Calculated properties

[PBEsol on HSE06 geometries] α-Al2O3, Sb-on-Al substitution (Sb_{Al}), charge -1, spin 1/2, about C3 symmetry, nucleus: Al with 6 O at 1.90 to 1.94 Å, 3.13 Å from the atom with the most spin: ²⁷Al CQ = 1.83 MHz, atomic spin population (Voronoi partitioning) = 0.000 electrons
[harmonic transition-state theory on r2SCAN+rVV10//rev-vdW-DF2] the reaction Co(iPr-amd)* + H* → Co* + HiPr-amd* on Si-terminated CoSi2(111), HiPr-amd: N,N'-diisopropylacetamidine, iPr-amd: N,N'-diisopropylacetamidinate (remark: the same calculation in rev-vdW-DF2 missed its lab check on barriers; the saddle is only one stage's, and another may be higher; DFT didn't follow the whole path): log10 k_fwd (s⁻¹ per site, unit coverages) at 200 °C = 1.8, log10 k_fwd (s⁻¹ per site, unit coverages) at 300 °C = 3.8, log10 k_fwd (s⁻¹ per site, unit coverages) at 400 °C = 5.2, log10 of the site-normalized backward rate constant in s⁻¹ at unit coverages, 300 °C = 7.8
[r2SCAN-D4//ωB97X-D3(BJ)] gas-phase dissociative ionization e⁻ + GaMe2(AsH3) → GaMe2⁺ + AsH3 + 2 e⁻ (remark: not checked against measurements): Eth (thermochemical, 0 K) = 6.28 eV
[PBEsol] PtSi in Pnma, random vacancies on the Pt sublattice, 12% of Pt sites, equivalent to 6.0 per 100 total lattice sites (remark: the perfect host distorts too): shortest Pt–Pt distance = 2.78 angstrom, minimum Pt–Si nearest-neighbor distance = 2.32 angstrom, shortest Si–Si distance = 2.38 angstrom